DFT results

r2SCAN+U predicts that tetragonal FeTaO4 in P-42_1m, tetragonal has a current spin polarization along the optimal direction of 0.0 %, a maximum altermagnetic spin splitting of 0.00 eV, an average AM spin splitting of 0.000 eV and a stabilization energy of the best altermagnetic state over the best non-altermagnetic state of -2.0 meV per magnetic atom.